Task: estimate the MS2 result for NbSe (P-6m2).
Answer: density of states within about 0.2 eV of the Fermi level 0.675 states/eV per atom and mean Fermi velocity 5.207 10⁵ m/s

Task: estimate the DFT (PBEsol) result for orthorhombic CaZnSi (Imma, orthorhombic) (lattice fixed to that of CaAlSi).
Answer: density of states within about 0.2 eV of the Fermi level 0.366 states/eV per atom, Drude plasma energy (mean over directions) 5.372 eV and resistivity times mean free path, ρλ (mean over directions) 13.66 10⁻¹⁶ Ω m²

Task: estimate the AM05 result for tetragonal NiAgIn4 (P4/mmm, tetragonal) (at 6 gigapascals).
Answer: density of states within about 0.2 eV of the Fermi level 0.342 states/eV per atom

Task: estimate the r2SCAN meta-GGA result for cubic MgIn3 (Pm-3m, cubic).
Answer: density of states within about 0.2 eV of the Fermi level 0.354 states/eV per atom, Drude plasma energy (mean over directions) 8.714 eV and resistivity times mean free path, ρλ (mean over directions) 9.811 10⁻¹⁶ Ω m²

Q: What does TM give for HfWS2Se2 (C2/m)?
A: The density of states within about 0.2 eV of the Fermi level is 0.550 states/eV per atom.

Task: estimate the DFT-LDA result for ZrPt2S2Te4 (P3m1) (+1.5% biaxial strain in the (0001) plane).
Answer: density of states within about 0.2 eV of the Fermi level 0.413 states/eV per atom, energy relative to the unstrained cell 4.760 meV/atom and mean in-plane stress, positive in tension 2.286 GPa

Q: What does optB88-vdW give for orthorhombic Y2InGa (Amm2, orthorhombic)?
A: The density of states within about 0.2 eV of the Fermi level is 0.863 states/eV per atom.

Q: What does DFT (PBEsol) give for 1T-SiTe2 (lattice fixed to that of AsTe2)?
A: The density of states within about 0.2 eV of the Fermi level is 0.575 states/eV per atom, the Drude plasma energy (mean over directions) is 6.683 eV, the Drude plasma energy (in the basal plane) is 6.232 eV, the Drude plasma energy (along c) is 7.504 eV, the resistivity times mean free path, ρλ (mean over directions) is 10.18 10⁻¹⁶ Ω m² and the resistivity times mean free path, ρλ (in the basal plane) is 11.52 10⁻¹⁶ Ω m².

Task: estimate the TM result for Ti4GaC2S (P-6m2).
Answer: density of states within about 0.2 eV of the Fermi level 0.288 states/eV per atom

Q: What does r2SCAN meta-GGA give for tetragonal Ta5Mo3 (P4/mmm, tetragonal)?
A: The density of states within about 0.2 eV of the Fermi level is 0.890 states/eV per atom.

Q: What does r2SCAN meta-GGA give for Sr3Al (P4/mmm)?
A: The density of states within about 0.2 eV of the Fermi level is 0.884 states/eV per atom, the mean Fermi velocity is 3.918 10⁵ m/s, the Drude plasma energy (mean over directions) is 3.432 eV, the Drude plasma energy (in the basal plane) is 3.214 eV, the Drude plasma energy (along c) is 3.829 eV and the resistivity times mean free path, ρλ (mean over directions) is 20.58 10⁻¹⁶ Ω m².

Task: estimate the r²SCAN+SOC result for tetragonal HfPt8 (I4/mmm, tetragonal).
Answer: density of states within about 0.2 eV of the Fermi level 0.874 states/eV per atom

Task: estimate the mBEEF result for NiPd2Zn (Fm-3m) (on the lattice of NiAu2Zn).
Answer: density of states within about 0.2 eV of the Fermi level 0.874 states/eV per atom, mean Fermi velocity 2.266 10⁵ m/s, spin polarisation near the Fermi level -80.22 % and largest spin moment on one atom 0.937 μB

Q: What does HSEsol give for tetragonal YScGa (P4/nmm, tetragonal)?
A: The density of states within about 0.2 eV of the Fermi level is 0.732 states/eV per atom, the shear modulus (Hill average) is 42.19 GPa, the Young's modulus (Hill average) is 105.3 GPa, the elastic constant C11 is 98.63 GPa, the elastic constant C12 is 65.06 GPa and the elastic constant C13 is 37.69 GPa.

Task: estimate the MS0 result for Sn2Ge3C (P3m1) (+2.4% biaxial strain in the (10-10) plane, other dimensions held).
Answer: density of states within about 0.2 eV of the Fermi level 0.108 states/eV per atom

Task: estimate the r2SCAN meta-GGA result for trigonal InAuNiSn (P3m1, trigonal) (-0.75% equibiaxial strain in (11-20)).
Answer: density of states within about 0.2 eV of the Fermi level 0.466 states/eV per atom, mean Fermi velocity 8.142 10⁵ m/s, Drude plasma energy (mean over directions) 7.098 eV, resistivity times mean free path, ρλ (mean over directions) 9.309 10⁻¹⁶ Ω m² and mean in-plane stress, positive in tension -0.876 GPa

Q: What does WC give for orthorhombic BaAgZnAl2 (Imm2, orthorhombic)?
A: The density of states within about 0.2 eV of the Fermi level is 0.659 states/eV per atom.

Task: estimate the MS-PBEl result for SnTe3 (P4/mmm) (remark: doubtful: the k-mesh, or the interpolation on it, may be too coarse).
Answer: density of states within about 0.2 eV of the Fermi level 0.474 states/eV per atom and mean Fermi velocity 10.20 10⁵ m/s

Q: What does DFT-LDA give for CrB-type NiB?
A: The density of states within about 0.2 eV of the Fermi level is 0.270 states/eV per atom and the mean Fermi velocity is 4.939 10⁵ m/s.

Task: estimate the r²SCAN+SOC result for YPd (Cmcm).
Answer: density of states within about 0.2 eV of the Fermi level 0.667 states/eV per atom and mean Fermi velocity 5.002 10⁵ m/s

Task: estimate the DFT-LDA result for tetragonal SrFe2SiP (I4mm, tetragonal) (lattice fixed to that of CaFe2SiP).
Answer: density of states within about 0.2 eV of the Fermi level 0.641 states/eV per atom

Task: estimate the vdW-DF-cx result for tetragonal SrMg6Al2 (P4/mmm, tetragonal).
Answer: density of states within about 0.2 eV of the Fermi level 0.388 states/eV per atom

Task: estimate the HSE06 hybrid DFT result for HfZr3N4 (Pm-3m).
Answer: density of states within about 0.2 eV of the Fermi level 0.257 states/eV per atom

Task: estimate the DFT-LDA result for tetragonal CoIn2Cu (P4/mmm, tetragonal) (remark: not the ground state).
Answer: density of states within about 0.2 eV of the Fermi level 0.552 states/eV per atom, mean Fermi velocity 4.573 10⁵ m/s, spin polarisation near the Fermi level -26.03 % and largest spin moment on one atom 0.582 μB

Q: What does r2SCAN meta-GGA give for monoclinic PtPdCd (C2/m, monoclinic) (lattice fixed to that of PtPdIn)?
A: The density of states within about 0.2 eV of the Fermi level is 0.523 states/eV per atom.

Task: estimate the r²SCAN+rVV10 result for cubic ZrNi4Zn (F-43m, cubic).
Answer: density of states within about 0.2 eV of the Fermi level 0.591 states/eV per atom

Q: What does DFT (PBEsol) give for LaNb2Ru3 (P4/mmm) (+0.8% biaxial strain in the (100) plane)?
A: The density of states within about 0.2 eV of the Fermi level is 0.693 states/eV per atom, the energy relative to the unstrained cell is 2.378 meV/atom and the mean in-plane stress, positive in tension is 2.703 GPa.

Q: What does DFT-LDA give for cubic VMn3 (Pm-3m, cubic)?
A: The density of states within about 0.2 eV of the Fermi level is 1.457 states/eV per atom and the mean Fermi velocity is 3.744 10⁵ m/s.

Task: estimate the HSE06 hybrid DFT result for hexagonal YMg5 (P6/mmm, hexagonal).
Answer: density of states within about 0.2 eV of the Fermi level 0.451 states/eV per atom

Task: estimate the SCAN+rVV10 result for hexagonal Ti2RuAgAl2 (P-6m2, hexagonal).
Answer: density of states within about 0.2 eV of the Fermi level 0.565 states/eV per atom

Q: What does rSCAN give for tetragonal ZrTiFe2 (P4/mmm, tetragonal)?
A: The density of states within about 0.2 eV of the Fermi level is 0.277 states/eV per atom.

Q: What does DFT (PBEsol) give for tetragonal HfNbRuZn (I4/mmm, tetragonal)?
A: The density of states within about 0.2 eV of the Fermi level is 0.737 states/eV per atom.